Relaxed structures from a DFT study of these cases:
- a C vacancy with added 2 H near the interface of nitrided SiO2 on the polar faces of 4H-SiC
- a C vacancy near the interface of nitrided SiO2 on the polar faces of 4H-SiC

They can include metastable forms and reference structures, such as a clean host or a free molecule. Learned potentials proposed many of the starting structures, and made any amorphous part.

A periodic cell (C82H5N13O62Si122, charge -1, net moment 1 μB), relaxed in r2SCAN:
284
Lattice="11.0972 0 0 -0.4268 11.089 0 -0.4669 -0.38 26.8402" pbc="T T T"
C 7.987 0.706 0.537
C 2.028 2.063 0.709
C 3.289 7.292 0.691
C 0.21 7.953 0.683
C 10.13 2.944 0.792
C 6.343 6.521 0.753
N 5.008 1.382 0.912
C 1.217 5.063 0.855
N 8.378 8.788 0.878
N 5.409 9.568 0.856
N 2.452 10.253 0.931
N 10.545 10.974 0.889
N 7.097 3.615 0.961
N 4.197 4.289 0.962
N 9.252 5.828 0.998
Si 7.108 10.008 1.25
Si 9.73 1.138 1.305
Si 6.683 1.909 1.345
Si 5.031 7.856 1.279
Si 1.996 8.555 1.329
Si 10.048 9.292 1.294
Si 1.578 0.327 1.356
Si 3.761 2.594 1.357
Si 0.766 3.338 1.422
Si 8.778 4.141 1.43
Si 5.845 4.781 1.434
Si 2.947 5.518 1.422
Si 8.052 7.08 1.404
Si 4.143 10.762 1.355
Si -0.157 6.254 1.463
C 1.58 0.382 3.239
C 9.685 1.136 3.204
C 6.715 1.863 3.23
C 3.717 2.596 3.247
C 4.998 7.775 3.19
C 1.995 8.499 3.22
C 10.128 9.242 3.203
C 7.135 10.03 3.173
C 4.148 10.737 3.236
C 0.748 3.339 3.283
C 8.833 4.092 3.293
C 5.859 4.832 3.297
C 2.887 5.565 3.284
C -0.119 6.29 3.309
C 7.984 7.06 3.275
Si 8.842 10.49 3.846
Si 6.288 0.146 3.864
Si 3.291 0.875 3.88
Si 0.301 1.61 3.877
Si 8.411 2.356 3.888
Si 5.43 3.093 3.897
Si 2.457 3.831 3.91
Si 10.549 4.564 3.921
Si 7.559 5.332 3.924
Si 4.586 6.066 3.905
Si 1.593 6.784 3.899
Si 9.693 7.542 3.907
Si 6.702 8.301 3.86
Si 3.715 9.008 3.854
Si 0.723 9.741 3.867
C 6.298 0.145 5.75
C 3.297 0.879 5.764
C 0.3 1.613 5.76
C 8.419 2.354 5.778
C 5.437 3.097 5.782
C 2.451 3.835 5.789
C 10.55 4.571 5.795
C 7.56 5.328 5.801
C 4.582 6.066 5.79
C 1.587 6.781 5.778
C 9.692 7.541 5.791
C 6.698 8.286 5.767
C 3.716 9.006 5.753
C 0.73 9.738 5.759
C 8.843 10.481 5.751
Si 1.583 0.38 6.376
Si 9.697 1.111 6.399
Si 6.715 1.862 6.414
Si 3.732 2.601 6.41
Si 0.738 3.337 6.407
Si 8.837 4.086 6.41
Si 5.854 4.827 6.426
Si 2.877 5.562 6.416
Si -0.126 6.304 6.412
Si 7.981 7.055 6.423
Si 4.995 7.79 6.42
Si 2.007 8.502 6.394
Si 10.124 9.262 6.418
Si 7.134 10.003 6.408
Si 4.168 10.74 6.369
C 1.589 0.379 8.245
C 4.183 10.746 8.229
C 9.703 1.103 8.276
C 6.715 1.866 8.299
C 3.738 2.606 8.284
C 0.738 3.336 8.28
C 8.83 4.09 8.278
C 5.849 4.828 8.311
C 2.876 5.562 8.293
C -0.133 6.306 8.285
C 7.982 7.052 8.313
C 4.988 7.787 8.31
C 2 8.488 8.274
C 10.128 9.265 8.312
C 7.13 10 8.3
Si 2.468 10.23 8.772
Si 7.995 0.633 8.941
Si 5.003 1.368 8.941
Si 2.041 2.083 8.895
Si 10.098 2.838 8.873
Si 7.132 3.595 8.941
Si 1.161 5.091 8.898
Si 9.265 5.806 8.938
Si -0.089 -0.102 8.961
Si 4.144 4.328 8.955
Si 6.269 6.558 8.952
Si 3.281 7.283 8.957
Si 0.294 8.017 8.962
Si 8.416 8.783 8.952
Si 5.412 9.514 8.958
H 2.776 10.254 10.241
C 2.045 2.103 10.745
C 10.086 2.838 10.72
C 7.996 0.641 10.836
C 5.008 1.391 10.831
C 7.135 3.604 10.834
C 1.153 5.105 10.761
C 9.249 5.792 10.837
C 6.262 6.567 10.845
C 8.409 8.796 10.845
C -0.055 -0.085 10.861
C 4.146 4.335 10.863
C 3.264 7.263 10.863
C 0.237 7.967 10.867
C 5.367 9.528 10.857
Si 0.73 3.332 11.167
Si 9.736 1.136 11.443
Si 6.698 1.873 11.447
Si 8.855 4.06 11.441
Si 7.982 7.061 11.442
H 1.693 9.884 11.378
Si 3.708 2.597 11.465
Si 5.861 4.835 11.48
Si 2.835 5.536 11.497
Si -0.148 6.255 11.495
Si 4.961 7.792 11.492
Si 10.133 9.293 11.484
Si 7.086 10.017 11.461
Si 1.731 0.423 11.611
Si 1.928 8.393 11.584
Si 3.998 10.8 11.553
C 0.729 3.32 12.895
C 9.724 1.173 13.343
C 6.683 1.885 13.325
C 7.994 7.062 13.311
C 3.686 2.603 13.39
C 8.895 4.051 13.363
C 5.899 4.836 13.397
C 2.819 5.498 13.441
C 4.959 7.73 13.419
C 10.117 9.311 13.406
C 7.11 10.014 13.356
C -0.14 6.244 13.458
C 1.95 8.442 13.462
C 4.148 10.717 13.461
C 1.576 0.429 13.615
Si 0.351 1.839 13.942
Si 8.406 2.359 13.929
Si 2.209 3.732 13.905
Si -0.381 4.381 13.912
Si 7.656 5.332 13.928
Si 6.258 0.16 13.981
Si 5.421 3.13 13.994
Si 9.674 7.582 13.968
Si 6.69 8.27 13.974
Si 3.676 8.982 13.963
Si 8.808 10.556 13.952
Si 3.334 0.886 14.073
Si 4.547 5.971 14.054
Si 1.554 6.705 14.124
Si 0.714 9.741 14.12
C 0.722 3.329 15.218
H 6.703 8.255 15.457
O 8.413 2.206 15.577
O 7.936 5.452 15.551
O 3.495 8.898 15.599
O 8.573 10.745 15.597
N 6.333 0.431 15.733
O 3.654 1.008 15.703
O 4.555 5.698 15.704
N 9.508 7.763 15.69
N 5.395 3.123 15.764
N 1.616 6.752 15.909
N 0.739 9.404 15.875
Si 7.954 0.771 16.209
Si 5.091 1.487 16.322
H 0.707 3.318 16.308
Si 2.133 8.397 16.319
Si 8.974 6.313 16.443
Si 5.008 4.508 16.731
Si -0.624 8.754 16.732
O 10.328 5.426 16.751
Si 0.59 6.231 17.212
O 6.109 5.176 17.737
O 7.972 0.885 17.795
O 3.905 3.943 17.831
O 8.211 6.777 17.766
O 0.01 7.66 17.771
O 4.959 1.553 17.948
O 2.59 8.373 17.854
O 9.743 9.671 17.858
Si 6.864 6.355 18.532
O 1.147 5.634 18.642
O 5.947 7.683 18.699
O 0.285 0.643 18.829
Si 4.005 2.608 18.756
O 2.533 1.976 18.965
Si 10.008 10.468 19.229
Si 7.635 0.396 19.284
O 6.042 10.349 19.328
Si 2.47 8.84 19.375
O 2.071 10.407 19.373
Si 1.731 0.732 19.561
Si 5.538 8.849 19.745
O 9.012 -0.226 19.825
O 7.423 5.821 19.949
Si 0.676 6.375 20.041
O 3.951 8.792 20.017
O 10.133 6.23 20.139
O 1.439 7.828 20.13
O 7.403 1.741 20.151
O 4.611 2.847 20.231
O -0.376 9.804 20.568
Si 8.794 5.531 20.759
O 8.919 3.902 20.875
O 6.237 8.454 21.144
O 1.425 0.862 21.165
Si 7.914 2.716 21.35
O 1.18 5.637 21.402
Si 5.119 2.631 21.744
Si 0.213 10.676 21.826
O 6.544 3.389 21.92
O 5.422 1.082 22.146
O 8.563 6.147 22.227
O 7.592 10.432 22.173
O 8.652 1.843 22.503
Si 6.601 9.211 22.506
O 10.529 0.052 22.772
O 3.979 3.13 22.761
O 1.264 9.908 22.795
Si 8.974 0.334 23.004
Si 1.284 5.784 23.002
O 5.298 9.815 23.24
O 2.338 6.927 23.439
Si 5.275 0.246 23.524
Si 7.72 6.616 23.499
O 7.323 8.169 23.465
O 1.823 4.38 23.568
O 6.389 5.707 23.663
O -0.109 6.135 23.731
O 3.716 0.235 23.871
Si 3.18 3.668 24.046
Si 2.035 10.364 24.154
O 8.632 0.016 24.573
O 4.585 7.323 24.681
O 6.146 0.871 24.762
O 4.195 4.686 24.787
Si 5.292 5.868 24.829
O 8.627 6.538 24.814
Si 2.988 7.529 24.784
O 2.574 9.065 24.925
O 1.499 0.135 25.117
O 2.648 2.533 25.068
Si 10.119 6.055 25.095
O -0.055 2.164 25.2
O 8.268 2.372 25.34
Si 7.603 0.868 25.51
O 9.978 4.471 25.45
Si 1.42 1.655 25.679
Si 9.732 2.914 25.817
O 2.527 6.706 26.112
O -0.289 7.151 26.111
O 6.131 5.875 26.201
H 0.795 4.691 26.605

A periodic cell (C82H5N13O62Si122, charge -1, net moment 1 μB), relaxed in r2SCAN:
284
Lattice="11.0972 0 0 -0.4268 11.089 0 -0.4669 -0.38 26.8402" pbc="T T T"
C 7.988 0.705 0.539
C 2.029 2.062 0.71
C 3.29 7.292 0.692
C 0.211 7.952 0.685
C 10.131 2.943 0.793
C 6.344 6.52 0.755
N 5.009 1.381 0.913
C 1.218 5.062 0.857
N 8.379 8.787 0.879
N 5.41 9.567 0.858
N 2.453 10.252 0.932
N 10.546 10.973 0.89
N 7.098 3.614 0.963
N 4.198 4.288 0.964
N 9.253 5.827 1
Si 9.731 1.137 1.307
Si 6.684 1.908 1.347
Si 5.032 7.856 1.281
Si 1.997 8.554 1.33
Si 10.049 9.291 1.296
Si 7.109 10.007 1.252
Si 1.579 0.326 1.358
Si 3.762 2.593 1.359
Si 0.766 3.337 1.423
Si 8.779 4.14 1.431
Si 5.845 4.78 1.436
Si 2.948 5.517 1.423
Si 8.052 7.079 1.405
Si 4.143 10.761 1.356
Si -0.156 6.253 1.465
C 1.581 0.381 3.241
C 9.686 1.135 3.206
C 6.716 1.862 3.232
C 3.718 2.595 3.249
C 4.999 7.774 3.192
C 1.996 8.498 3.221
C 10.129 9.241 3.204
C 7.136 10.029 3.175
C 4.149 10.736 3.238
C 0.749 3.338 3.285
C 8.834 4.091 3.295
C 5.86 4.831 3.299
C 2.888 5.564 3.286
C -0.118 6.289 3.311
C 7.984 7.059 3.277
Si 8.843 10.489 3.848
Si 6.289 0.145 3.865
Si 3.292 0.874 3.881
Si 0.302 1.609 3.879
Si 8.412 2.355 3.89
Si 5.431 3.092 3.898
Si 2.458 3.83 3.911
Si 10.55 4.563 3.923
Si 7.56 5.331 3.925
Si 4.587 6.065 3.907
Si 1.594 6.783 3.901
Si 9.694 7.541 3.909
Si 6.703 8.3 3.862
Si 3.716 9.007 3.856
Si 0.725 9.74 3.869
C 6.299 0.144 5.751
C 3.298 0.878 5.766
C 0.301 1.613 5.762
C 8.42 2.353 5.779
C 5.438 3.096 5.784
C 2.452 3.834 5.79
C 10.551 4.57 5.796
C 7.561 5.327 5.803
C 4.583 6.065 5.792
C 1.588 6.78 5.78
C 9.693 7.54 5.793
C 6.699 8.285 5.768
C 3.717 9.005 5.755
C 0.731 9.737 5.76
C 8.844 10.48 5.752
Si 1.584 0.379 6.378
Si 9.698 1.11 6.4
Si 6.716 1.862 6.415
Si 3.733 2.6 6.411
Si 0.739 3.336 6.408
Si 8.838 4.085 6.411
Si 5.855 4.826 6.427
Si 2.878 5.561 6.418
Si -0.125 6.303 6.413
Si 7.982 7.054 6.425
Si 4.996 7.789 6.421
Si 2.008 8.501 6.396
Si 10.125 9.261 6.42
Si 7.135 10.002 6.409
Si 4.169 10.739 6.37
C 1.59 0.378 8.247
C 4.184 10.745 8.23
C 9.704 1.102 8.278
C 6.715 1.865 8.301
C 3.739 2.605 8.285
C 0.739 3.335 8.282
C 8.831 4.089 8.279
C 5.85 4.827 8.313
C 2.877 5.561 8.295
C -0.132 6.305 8.286
C 7.983 7.051 8.315
C 4.989 7.786 8.312
C 2.001 8.487 8.276
C 10.129 9.264 8.314
C 7.131 9.998 8.302
Si 2.468 10.229 8.774
Si 7.996 0.632 8.943
Si 5.004 1.367 8.942
Si 2.042 2.082 8.897
Si 10.1 2.837 8.874
Si 7.133 3.594 8.943
Si 1.162 5.09 8.9
Si 9.266 5.805 8.94
Si -0.089 -0.103 8.962
Si 4.145 4.327 8.957
Si 6.27 6.557 8.953
Si 3.282 7.282 8.959
Si 0.295 8.016 8.964
Si 8.417 8.782 8.953
Si 5.413 9.513 8.96
H 2.778 10.255 10.243
C 2.046 2.102 10.747
C 10.087 2.837 10.722
C 7.997 0.64 10.837
C 5.01 1.39 10.833
C 7.136 3.603 10.836
C 1.154 5.104 10.762
C 9.25 5.791 10.839
C 6.263 6.566 10.847
C 8.41 8.795 10.846
C -0.055 -0.086 10.862
C 4.147 4.334 10.865
C 3.265 7.262 10.864
C 0.238 7.966 10.869
C 5.369 9.527 10.858
Si 0.731 3.33 11.169
Si 9.736 1.135 11.444
Si 6.699 1.872 11.448
Si 8.857 4.059 11.443
Si 7.983 7.059 11.444
H 1.693 9.883 11.378
Si 3.709 2.595 11.466
Si 5.862 4.834 11.481
Si 2.836 5.535 11.498
Si -0.147 6.254 11.496
Si 4.962 7.791 11.494
Si 10.133 9.292 11.486
Si 7.087 10.016 11.463
Si 1.731 0.422 11.613
Si 1.929 8.393 11.584
Si 3.999 10.799 11.555
C 0.73 3.319 12.897
C 9.725 1.172 13.345
C 6.684 1.884 13.327
C 7.995 7.061 13.313
C 3.687 2.602 13.392
C 8.896 4.051 13.365
C 5.899 4.835 13.398
C 2.82 5.497 13.443
C 4.96 7.729 13.42
C 10.118 9.31 13.408
C 7.111 10.013 13.358
C -0.139 6.243 13.46
C 1.951 8.441 13.463
C 4.15 10.716 13.463
C 1.576 0.428 13.617
Si 0.352 1.838 13.944
Si 8.407 2.358 13.931
Si 2.211 3.731 13.906
Si -0.38 4.38 13.913
Si 7.657 5.332 13.929
Si 6.259 0.159 13.982
Si 5.421 3.129 13.996
Si 9.675 7.581 13.97
Si 6.691 8.269 13.976
Si 3.677 8.981 13.965
Si 8.809 10.555 13.954
Si 3.335 0.885 14.074
Si 4.548 5.97 14.055
Si 1.555 6.705 14.126
Si 0.715 9.74 14.122
C 0.723 3.328 15.219
H 6.704 8.254 15.459
O 8.414 2.205 15.578
O 7.937 5.451 15.552
O 3.496 8.897 15.6
O 8.574 10.744 15.598
N 6.334 0.43 15.735
O 3.655 1.006 15.705
O 4.555 5.697 15.705
N 9.509 7.763 15.691
N 5.396 3.122 15.766
N 1.617 6.751 15.91
N 0.74 9.403 15.876
Si 7.956 0.77 16.211
Si 5.092 1.486 16.324
H 0.708 3.317 16.309
Si 2.134 8.397 16.32
Si 8.974 6.313 16.445
Si 5.009 4.507 16.733
Si -0.623 8.754 16.733
O 10.329 5.425 16.752
Si 0.591 6.23 17.213
O 6.11 5.176 17.738
O 7.973 0.883 17.796
O 3.906 3.942 17.833
O 8.212 6.777 17.768
O 0.011 7.659 17.772
O 4.96 1.552 17.95
O 2.591 8.373 17.856
O 9.745 9.671 17.859
Si 6.865 6.355 18.533
O 1.148 5.633 18.643
O 5.947 7.683 18.701
O 0.285 0.644 18.832
Si 4.006 2.607 18.758
O 2.534 1.976 18.968
Si 10.009 10.468 19.231
Si 7.636 0.395 19.285
O 6.041 10.349 19.33
Si 2.471 8.839 19.376
O 2.072 10.407 19.374
Si 1.731 0.731 19.564
Si 5.539 8.849 19.747
O 9.012 -0.229 19.826
O 7.424 5.821 19.951
Si 0.676 6.374 20.042
O 3.951 8.791 20.019
O 10.133 6.229 20.14
O 1.439 7.828 20.131
O 7.405 1.74 20.152
O 4.613 2.845 20.233
O -0.375 9.803 20.57
Si 8.795 5.531 20.76
O 8.92 3.902 20.875
O 6.238 8.454 21.146
O 1.426 0.861 21.168
Si 7.915 2.715 21.351
O 1.181 5.637 21.404
Si 5.121 2.629 21.745
Si 0.214 10.675 21.828
O 6.545 3.388 21.922
O 5.425 1.081 22.147
O 8.565 6.146 22.229
O 7.593 10.432 22.174
O 8.654 1.842 22.505
Si 6.602 9.21 22.508
O 10.53 0.05 22.774
O 3.981 3.128 22.763
O 1.265 9.907 22.797
Si 8.975 0.334 23.006
Si 1.285 5.783 23.003
O 5.299 9.814 23.243
O 2.34 6.926 23.441
Si 5.277 0.245 23.526
Si 7.721 6.615 23.5
O 7.325 8.168 23.465
O 1.825 4.379 23.567
O 6.39 5.707 23.665
O -0.107 6.134 23.733
O 3.717 0.234 23.871
Si 3.181 3.667 24.047
Si 2.036 10.363 24.155
O 8.632 0.015 24.574
O 4.586 7.322 24.683
O 6.146 0.871 24.764
O 4.196 4.686 24.788
Si 5.293 5.867 24.83
O 8.628 6.538 24.816
Si 2.989 7.528 24.785
O 2.575 9.064 24.926
O 1.501 0.135 25.119
O 2.649 2.533 25.07
Si 10.12 6.054 25.097
O -0.054 2.163 25.201
O 8.269 2.371 25.342
Si 7.603 0.868 25.511
O 9.978 4.47 25.452
Si 1.421 1.654 25.681
Si 9.733 2.913 25.819
O 2.528 6.706 26.113
O -0.288 7.15 26.113
O 6.132 5.874 26.203
H 0.796 4.69 26.607

A periodic cell (C82H5N13O62Si122), relaxed in r2SCAN:
284
Lattice="11.0972 0 0 -0.4268 11.089 0 -0.4669 -0.38 26.8402" pbc="T T T"
C 7.98 0.699 0.538
C 2.021 2.057 0.709
C 3.281 7.284 0.686
C 0.203 7.945 0.678
C 10.124 2.937 0.791
C 6.336 6.512 0.751
N 5.001 1.375 0.914
C 1.211 5.055 0.854
N 8.368 8.781 0.877
N 5.401 9.562 0.857
N 2.445 10.246 0.931
N 10.537 10.967 0.888
N 7.09 3.606 0.966
N 4.191 4.28 0.963
N 9.242 5.82 0.997
Si 7.098 10.003 1.245
Si 1.571 0.321 1.35
Si 9.723 1.132 1.3
Si 6.676 1.901 1.344
Si 5.023 7.848 1.272
Si 1.989 8.547 1.321
Si 10.039 9.284 1.284
Si 4.134 10.755 1.35
Si 3.754 2.586 1.354
Si 0.759 3.33 1.418
Si 8.771 4.133 1.426
Si 5.837 4.773 1.431
Si 2.942 5.509 1.416
Si 8.043 7.072 1.398
Si -0.166 6.245 1.455
C 1.572 0.375 3.237
C 9.677 1.13 3.203
C 6.706 1.855 3.235
C 4.99 7.768 3.189
C 1.987 8.489 3.216
C 10.117 9.233 3.197
C 7.125 10.024 3.175
C 4.139 10.73 3.237
C 3.709 2.588 3.251
C 0.743 3.332 3.284
C 8.826 4.084 3.294
C 5.851 4.824 3.299
C 2.881 5.555 3.282
C -0.128 6.28 3.304
C 7.974 7.052 3.274
Si 3.708 9.001 3.845
Si 8.833 10.483 3.836
Si 6.277 0.138 3.863
Si 3.283 0.867 3.876
Si 0.292 1.603 3.87
Si 8.403 2.35 3.883
Si 5.421 3.086 3.896
Si 2.45 3.823 3.909
Si 10.543 4.554 3.917
Si 7.552 5.324 3.919
Si 4.578 6.059 3.9
Si 1.584 6.771 3.883
Si 9.685 7.532 3.897
Si 6.695 8.294 3.854
Si 0.713 9.733 3.852
C 0.717 9.728 5.743
C 8.832 10.476 5.746
C 6.283 0.139 5.761
C 3.286 0.871 5.771
C 0.29 1.607 5.758
C 8.41 2.348 5.777
C 5.428 3.09 5.788
C 2.447 3.828 5.797
C 10.547 4.558 5.799
C 7.553 5.32 5.802
C 4.575 6.062 5.792
C 1.577 6.763 5.761
C 9.683 7.529 5.786
C 6.69 8.281 5.767
C 3.707 9 5.751
Si 1.565 0.369 6.355
Si 9.687 1.106 6.388
Si 6.708 1.86 6.409
Si 3.724 2.594 6.413
Si 0.737 3.325 6.41
Si 8.832 4.078 6.405
Si 5.847 4.822 6.422
Si 2.87 5.559 6.413
Si -0.132 6.292 6.401
Si 7.973 7.046 6.416
Si 4.987 7.786 6.413
Si 1.992 8.48 6.353
Si 10.112 9.252 6.399
Si 7.127 9.998 6.399
Si 4.152 10.733 6.373
C 1.566 0.358 8.229
C 1.979 8.463 8.214
C 9.694 1.1 8.271
C 6.714 1.867 8.301
C 3.731 2.599 8.301
C 0.747 3.316 8.3
C 8.831 4.085 8.279
C 5.841 4.825 8.315
C 2.872 5.568 8.3
C -0.137 6.295 8.281
C 7.971 7.044 8.313
C 4.98 7.791 8.313
C 10.111 9.254 8.297
C 7.124 10.001 8.3
C 4.158 10.741 8.268
Si 2.43 10.192 8.715
Si -0.116 -0.118 8.934
Si 7.992 0.635 8.936
Si 5.011 1.38 8.941
Si 2.044 2.036 8.909
Si 10.099 2.832 8.872
Si 7.134 3.601 8.938
Si 1.161 5.082 8.896
Si 9.262 5.803 8.933
Si 6.257 6.556 8.949
Si 0.282 8.012 8.933
Si 8.403 8.773 8.939
Si 5.414 9.511 8.942
Si 4.134 4.333 8.956
Si 3.262 7.305 8.953
H 2.29 9.935 10.155
C 10.099 2.832 10.724
C -0.128 -0.119 10.841
C 8.001 0.652 10.84
C 5.08 1.465 10.842
C 2.071 1.931 10.783
C 7.159 3.64 10.836
C 1.163 5.079 10.759
C 9.259 5.806 10.837
C 6.238 6.574 10.848
C 0.221 7.99 10.85
C 8.386 8.781 10.838
C 4.122 4.36 10.868
C 3.207 7.398 10.875
C 5.404 9.529 10.855
Si 0.759 3.275 11.167
H 2.903 10.861 11.261
Si 9.725 1.144 11.449
Si 8.882 4.077 11.445
Si 7.969 7.052 11.445
Si 6.756 1.93 11.46
Si 3.705 2.603 11.482
Si 5.854 4.843 11.486
Si 2.817 5.599 11.5
Si -0.132 6.26 11.493
Si 4.942 7.8 11.505
Si 10.086 9.268 11.481
Si 7.129 10.021 11.471
Si 1.804 8.622 11.596
Si 4.331 10.883 11.568
Si 1.562 0.193 11.651
C 0.753 3.316 12.892
C 6.71 1.901 13.337
C 7.996 7.065 13.313
C 9.742 1.176 13.351
C 3.7 2.615 13.397
C 8.914 4.06 13.367
C 5.904 4.844 13.401
C 2.824 5.519 13.44
C 4.961 7.743 13.429
C 10.119 9.312 13.408
C 7.124 10.022 13.364
C 4.183 10.737 13.435
C -0.126 6.255 13.454
C 1.951 8.478 13.464
C 1.592 0.415 13.61
Si 0.371 1.847 13.944
Si 8.432 2.372 13.949
Si 2.224 3.747 13.905
Si -0.361 4.389 13.908
Si 7.665 5.336 13.934
Si 6.296 0.18 14.008
Si 5.437 3.141 14.009
Si 9.677 7.583 13.976
Si 6.699 8.273 13.984
Si 3.682 8.994 13.97
Si 8.821 10.56 13.967
Si 3.35 0.902 14.068
Si 4.551 5.977 14.064
Si 1.564 6.727 14.125
Si 0.712 9.74 14.153
C 0.74 3.332 15.215
H 6.708 8.265 15.466
O 8.435 2.212 15.592
O 7.945 5.45 15.553
O 3.483 8.949 15.598
O 8.584 10.752 15.606
N 6.348 0.44 15.743
O 3.672 0.992 15.689
O 4.551 5.695 15.707
N 9.506 7.766 15.692
N 5.4 3.126 15.772
N 1.625 6.776 15.905
N 0.726 9.417 15.894
Si 7.973 0.779 16.232
Si 5.097 1.492 16.334
H 0.72 3.324 16.304
Si 2.131 8.42 16.333
Si 8.983 6.309 16.45
Si 5.01 4.513 16.746
O 10.348 5.429 16.73
Si -0.636 8.756 16.749
Si 0.602 6.238 17.214
O 6.114 5.184 17.736
O 7.973 0.89 17.811
O 3.906 3.94 17.835
O 8.224 6.769 17.771
O 0.012 7.661 17.772
O 2.599 8.384 17.859
O 9.725 9.664 17.871
O 4.952 1.552 17.951
Si 6.873 6.357 18.542
O 1.157 5.636 18.637
O 5.962 7.689 18.698
O 0.294 0.628 18.823
Si 4.002 2.608 18.77
O 2.531 1.974 18.969
Si 10.009 10.465 19.241
Si 7.639 0.4 19.306
O 6.048 10.351 19.335
Si 2.48 8.84 19.388
O 2.084 10.407 19.385
Si 1.732 0.727 19.57
O 9.019 -0.216 19.839
Si 5.549 8.848 19.753
O 7.43 5.817 19.953
Si 0.683 6.369 20.047
O 3.962 8.784 20.021
O 10.14 6.222 20.137
O 1.445 7.823 20.127
O 7.404 1.747 20.163
O 4.616 2.848 20.236
O -0.372 9.796 20.572
Si 8.801 5.532 20.768
O 8.921 3.904 20.891
O 6.25 8.449 21.148
O 1.418 0.859 21.17
Si 7.915 2.719 21.367
O 1.189 5.63 21.402
Si 5.12 2.629 21.753
Si 0.211 10.67 21.833
O 6.542 3.389 21.933
O 5.419 1.079 22.147
O 8.566 6.162 22.228
O 7.585 10.436 22.177
O 8.654 1.842 22.516
Si 6.601 9.21 22.513
O 10.526 0.044 22.776
O 3.973 3.125 22.762
O 1.265 9.902 22.798
Si 8.973 0.331 23.011
Si 1.286 5.777 23.003
O 5.29 9.809 23.237
O 2.341 6.921 23.439
Si 5.27 0.24 23.524
Si 7.719 6.62 23.502
O 7.323 8.174 23.477
O 1.819 4.374 23.574
O 6.388 5.71 23.661
O -0.11 6.131 23.727
O 3.712 0.23 23.874
Si 3.177 3.663 24.049
Si 2.033 10.357 24.158
O 8.631 0.012 24.579
O 4.584 7.319 24.694
O 6.14 0.863 24.763
O 4.195 4.681 24.788
Si 5.291 5.862 24.828
O 8.625 6.533 24.817
Si 2.986 7.523 24.785
O 2.57 9.058 24.931
O 1.496 0.127 25.122
O 2.646 2.528 25.073
Si 10.117 6.049 25.089
O -0.061 2.156 25.2
O 8.259 2.369 25.345
Si 7.596 0.864 25.508
O 9.976 4.466 25.451
Si 1.415 1.649 25.676
Si 9.727 2.909 25.813
O 2.519 6.696 26.11
O -0.291 7.142 26.11
O 6.131 5.861 26.202
H 0.789 4.681 26.604
